Computed values

When Ba2AgZnSn2 [P-6m2] is calculated with DFT-r2SCAN, the interband ε2 (0.5 eV) is 10, the interband ε2 (0.75 eV) is 16, the interband ε2 (1 eV) is 25, the interband ε2 (1.25 eV) is 23, the interband ε2 (1.5 eV) is 14 and the interband ε2 (2 eV) is 14.

When Ca2Ga2Si [C2/m] is calculated with DFT-r2SCAN, the interband ε2 (3 eV) is 12 and the interband ε2 (5 eV) is 6.7.

We ran DFT-r2SCAN on Ru3B [Cmcm, orthorhombic] and found that its interband ε2 (3 eV) is 23 and its interband ε2 (5 eV) is 9.7.

We ran DFT-r2SCAN on Cu5Te2Se2 [C2/m] and found that its interband ε2 (0.5 eV) is 55, its interband ε2 (0.75 eV) is 33, its interband ε2 (1 eV) is 20, its interband ε2 (1.25 eV) is 10, its interband ε2 (1.5 eV) is 5.0 and its interband ε2 (2 eV) is 2.4.

When Th6C3N2H [C2/m] is calculated with DFT-r2SCAN, the interband ε2 (3 eV) is 6.9 and the interband ε2 (5 eV) is 7.7.

We ran DFT-r2SCAN on Y2GeSi2 [Immm, orthorhombic] and found that its interband ε2 (3 eV) is 14 and its interband ε2 (5 eV) is 11.

When SrSnSi [C2/m] is calculated with DFT-r2SCAN, the interband ε2 (0.5 eV) is 1.6, the interband ε2 (0.75 eV) is 2.8, the interband ε2 (1 eV) is 4.7, the interband ε2 (1.25 eV) is 7.2, the interband ε2 (1.5 eV) is 8.2 and the interband ε2 (2 eV) is 19.

We ran DFT-r2SCAN on La3Mg [I4/mmm, tetragonal] and found that its interband ε2 (3 eV) is 7.5 and its interband ε2 (5 eV) is 3.8.

We ran DFT-r2SCAN on La2Pd4Zn3Ge [P-4m2, tetragonal] and found that its interband ε2 (0.5 eV) is 70, its interband ε2 (0.75 eV) is 52, its interband ε2 (1 eV) is 42, its interband ε2 (1.25 eV) is 30, its interband ε2 (1.5 eV) is 24 and its interband ε2 (2 eV) is 15.

We ran DFT-r2SCAN on La2Pd4AuSb3 [P-4m2, tetragonal] and found that its interband ε2 (0.5 eV) is 79, its interband ε2 (0.75 eV) is 30, its interband ε2 (1 eV) is 19, its interband ε2 (1.25 eV) is 23, its interband ε2 (1.5 eV) is 17 and its interband ε2 (2 eV) is 15.

We ran DFT-r2SCAN on YZrPSe [R3m, rhombohedral] and found that its interband ε2 (0.5 eV) is 68, its interband ε2 (0.75 eV) is 44, its interband ε2 (1 eV) is 28, its interband ε2 (1.25 eV) is 21, its interband ε2 (1.5 eV) is 16 and its interband ε2 (2 eV) is 9.3.

We ran DFT-r2SCAN on Sc3Ir2Sn3 [P-62m] and found that its interband ε2 (3 eV) is 18 and its interband ε2 (5 eV) is 8.0.